SiP (space group R3̄m), p-type transport by HSE06 with spin–orbit coupling -> Seebeck coefficient at 900 K and a carrier concentration of 1e+18 cm⁻³ 544 uV/K, Seebeck coefficient at 900 K and a carrier concentration of 1e+19 cm⁻³ 376 uV/K, Seebeck coefficient at 900 K and a carrier concentration of 1e+20 cm⁻³ 186 uV/K
AgCu₃In₄Te₈ (space group P1), p-type transport by HSE06 with spin–orbit coupling -> Seebeck coefficient at 900 K and a carrier concentration of 1e+18 cm⁻³ 499 uV/K, Seebeck coefficient at 900 K and a carrier concentration of 1e+19 cm⁻³ 393 uV/K, Seebeck coefficient at 900 K and a carrier concentration of 1e+20 cm⁻³ 208 uV/K, Seebeck coefficient at 900 K and a carrier concentration of 1e+21 cm⁻³ 75 uV/K
Ca₂GaAlO₅ (space group Ima2), free carriers (electrons) by HSE06 with spin–orbit coupling -> Seebeck coefficient at 900 K and a carrier concentration of 1e+18 cm⁻³ -534 uV/K, Seebeck coefficient at 900 K and a carrier concentration of 1e+19 cm⁻³ -338 uV/K, Seebeck coefficient at 900 K and a carrier concentration of 1e+20 cm⁻³ -156 uV/K
Ir6Sn5B2 (space group P-62m), electrons by r²SCAN with spin–orbit coupling (remark: The undoped crystal's own electrons and holes change the coefficient by 10 μV/K or more up to 10²¹ per cm³ at 300 K, up to 10²¹ at 600 K and up to 10²¹ at 900 K, and the second set's often at heavier doping and lower temperature too. Those values, of which some even have their sign reversed, hang on the overlap, and on giving electrons and holes the same relaxation time. r2SCAN can close a real gap. HSE06 gives these bands no gap) -> Seebeck coefficient at 900 K and a carrier concentration of 1e+18 cm⁻³ 6 uV/K, Seebeck coefficient at 900 K and a carrier concentration of 1e+19 cm⁻³ 6 uV/K, Seebeck coefficient at 900 K and a carrier concentration of 1e+20 cm⁻³ 5 uV/K, Seebeck coefficient at 900 K and a carrier concentration of 1e+21 cm⁻³ 3 uV/K
In₂SnS (space group I4̄2d), p-type transport by r²SCAN with spin–orbit coupling (remark: The undoped crystal's own electrons and holes change the coefficient by 10 μV/K or more up to 10¹⁹ per cm³ at 300 K, up to 10²⁰ at 600 K and up to 10²⁰ at 900 K, and the second set's often at heavier doping and lower temperature too. Those values, of which some even have their sign reversed, hang on the gap, and on giving electrons and holes the same relaxation time. r2SCAN can close a real gap. HSE06 gives these bands a gap of 0.25 eV) -> Seebeck coefficient at 900 K and a carrier concentration of 1e+18 cm⁻³ -66 uV/K, Seebeck coefficient at 900 K and a carrier concentration of 1e+19 cm⁻³ -45 uV/K, Seebeck coefficient at 900 K and a carrier concentration of 1e+20 cm⁻³ 168 uV/K, Seebeck coefficient at 900 K and a carrier concentration of 1e+21 cm⁻³ 170 uV/K
Ca₃Ga₂O₆ (space group I4/mmm), p-type transport by HSE06 with spin–orbit coupling -> Seebeck coefficient at 900 K and a carrier concentration of 1e+18 cm⁻³ 707 uV/K, Seebeck coefficient at 900 K and a carrier concentration of 1e+19 cm⁻³ 510 uV/K, Seebeck coefficient at 900 K and a carrier concentration of 1e+20 cm⁻³ 316 uV/K, Seebeck coefficient at 900 K and a carrier concentration of 1e+21 cm⁻³ 165 uV/K
Ba3(BO3)(PO4) (space group P63mc), holes by r²SCAN with spin–orbit coupling -> Seebeck coefficient at 900 K and a carrier concentration of 1e+18 cm⁻³ 723 uV/K, Seebeck coefficient at 900 K and a carrier concentration of 1e+19 cm⁻³ 524 uV/K, Seebeck coefficient at 900 K and a carrier concentration of 1e+20 cm⁻³ 326 uV/K, Seebeck coefficient at 900 K and a carrier concentration of 1e+21 cm⁻³ 130 uV/K
BaTa₂O₃(PO₄)₂ (space group R3̄m), p-type transport by r²SCAN with spin–orbit coupling -> Seebeck coefficient at 900 K and a carrier concentration of 1e+18 cm⁻³ 823 uV/K, Seebeck coefficient at 900 K and a carrier concentration of 1e+19 cm⁻³ 625 uV/K, Seebeck coefficient at 900 K and a carrier concentration of 1e+20 cm⁻³ 426 uV/K, Seebeck coefficient at 900 K and a carrier concentration of 1e+21 cm⁻³ 227 uV/K
Cu₃Mg₂SbO₆ (space group R3̄c), p-type transport by HSE06 with spin–orbit coupling -> Seebeck coefficient at 900 K and a carrier concentration of 1e+18 cm⁻³ 870 uV/K, Seebeck coefficient at 900 K and a carrier concentration of 1e+19 cm⁻³ 672 uV/K, Seebeck coefficient at 900 K and a carrier concentration of 1e+20 cm⁻³ 473 uV/K, Seebeck coefficient at 900 K and a carrier concentration of 1e+21 cm⁻³ 276 uV/K
AgSc(SO4)2 (space group C2/m), electrons by r²SCAN with spin–orbit coupling -> Seebeck coefficient at 900 K and a carrier concentration of 1e+18 cm⁻³ -792 uV/K, Seebeck coefficient at 900 K and a carrier concentration of 1e+19 cm⁻³ -594 uV/K, Seebeck coefficient at 900 K and a carrier concentration of 1e+20 cm⁻³ -395 uV/K, Seebeck coefficient at 900 K and a carrier concentration of 1e+21 cm⁻³ -199 uV/K
PdSnS₃ (space group C2/m), free carriers (electrons) by r²SCAN with spin–orbit coupling -> Seebeck coefficient at 900 K and a carrier concentration of 1e+18 cm⁻³ -636 uV/K, Seebeck coefficient at 900 K and a carrier concentration of 1e+19 cm⁻³ -448 uV/K, Seebeck coefficient at 900 K and a carrier concentration of 1e+20 cm⁻³ -259 uV/K, Seebeck coefficient at 900 K and a carrier concentration of 1e+21 cm⁻³ -120 uV/K
Na₂Ga₂GeS₆ (space group Fdd2), free carriers (electrons) by r²SCAN with spin–orbit coupling -> Seebeck coefficient at 900 K and a carrier concentration of 1e+18 cm⁻³ -705 uV/K, Seebeck coefficient at 900 K and a carrier concentration of 1e+19 cm⁻³ -507 uV/K, Seebeck coefficient at 900 K and a carrier concentration of 1e+20 cm⁻³ -310 uV/K, Seebeck coefficient at 900 K and a carrier concentration of 1e+21 cm⁻³ -119 uV/K